Simulation summary

VWTiRu in F-43m, no. 216 was studied in LDA, where its DOS near E_F (about ±0.2 eV) equals 0.529 states/eV per atom, its avg. Fermi velocity v_F equals 4.918 10⁵ m/s, its arithmetic mean of the Voigt and Reuss shear moduli equals 94.69 GPa, its aggregate Young's modulus Y (VRH) equals 253.3 GPa, its elastic modulus C11 equals 424.8 GPa and its elastic modulus C12 equals 177.7 GPa. Rb2VCl3F in Immm, no. 71 (uniaxially strained by +2.4% along [001]) was studied in r²SCAN (remark: not the ground state), where its average volume per atom equals 26 Å3/atom. Li2Ba2PAs in P-6m2, no. 187 was studied in B1WC, where its calculated direct band gap equals 1.685 eV. Within r2SCAN+D3(BJ), Li2TiCl6 in R-3, no. 148 (lattice fixed to that of Li2HfCl6) (remark: without LO-TO splitting) is found to have a highest phonon wavenumber at q = 0 (without LO–TO splitting) of 373 1/cm. Within r2SCAN+SOC, TiNi3Zn2 in P4/mmm is found to have a calculated E_g of 0.0 eV. Pt7Al in Fm-3m, no. 225 was studied in r²SCAN, where its average volume per atom equals 15 Å3/atom. InGaSTe2 in Cc was studied in PET-OMat-S (machine-learned potential), where its arithmetic mean of the Voigt and Reuss shear moduli equals 12.46 GPa, its aggregate Young's modulus Y (VRH) equals 30.08 GPa, its Γ-point frequency of the computational cell's topmost phonon branch equals 346.9 1/cm, its excess enthalpy over a mechanical mixture of Cc Ga2STe2 and Cc In2STe2 equals 2.183 meV per atom, its Poisson's ratio ν_H in the Hill approximation equals 0.207 and its polycrystalline longitudinal elastic wave velocity v_l equals 2.664 km s⁻¹. Within GGA-PBEsol, BaCdOSe in P63mc, no. 186 is found to have a Debye temperature (elastic) of 216.2 K.